Crystal	Space group	Case	Method	Formation energy E_f [eV]
BaAlGeF	P4/nmm	neutral F vacancy, 32-atom cell, from the pure elements	DFT (r2SCAN)	5.9